{"formula": "Cu2HgSnTe4", "sg": "I-42m", "case": "Fe substituting for Cu, 1 in 8", "xc": "HSE06", "remark": "doubtful: the moment doesn't fit the electron count, so bands are partly filled on this k-mesh", "calculated maximum bandgap in the neighbourhood of the Fermi energy [eV]": 0.285, "calculated electronic gap between occupied and empty levels [eV]": 0.000, "net μ_spin per cell [Bohr magnetons]": 4, "largest atomic spin magnetic moment [Bohr magnetons]": 3.559}
{"formula": "SrCoNiP₂", "sg": "I4̄m2, tetragonal", "xc": "PBEsol", "density of states N(E) averaged over approximately EF ± 0.4 eV [states/eV per atom]": 0.814, "spin polarisation near the Fermi level [%]": -3.34, "largest atomic spin magnetic moment [Bohr magnetons]": 0.170}
{"formula": "Sc₂HfCu", "case": "film, in (110) orientation,, roughly 9 angstroms thick, using the ordered phase's crystallographic axes", "xc": "r²SCAN", "density of states N(E) averaged over approximately EF ± 0.2 eV [states/eV per atom]": 1.131}
{"formula": "NH₄At", "sg": "P4̄3m, cubic", "case": "O-on-N substitution, site fraction 1/8", "xc": "PBEsol", "substitution energy [eV]": 3.1}